DFT results

Q: What does r2SCAN+rVV10 give for Ag2OsCl4F2 [C2/m]?
A: The volume is 22.6 Å³ per atom.

Q: What does r2SCAN+rVV10 give for HgAt3 [#5]?
A: The volume is 43.2 Å³ per atom.

Q: What does r2SCAN+rVV10 give for Re2OBr8 [P-1]?
A: The volume is 28.3 Å³ per atom.

Q: What does DFT-r2SCAN give for BaRhIn3 [#62]?
A: The volume is 25.9 Å³ per atom.

Task: estimate the DFT-r2SCAN result for ZrFeGe2 [Pbam].
Answer: volume 15.9 Å³ per atom

Q: What does r2SCAN+U+rVV10 give for KMgMnBr6 [#163]?
A: The volume is 30.9 Å³ per atom.

Q: What does r2SCAN+rVV10 give for BaAuScTe3 [P21/m]?
A: The volume is 30.6 Å³ per atom.

Q: What does DFT-r2SCAN give for NbCrPd14 [#123]?
A: The volume is 15.0 Å³ per atom.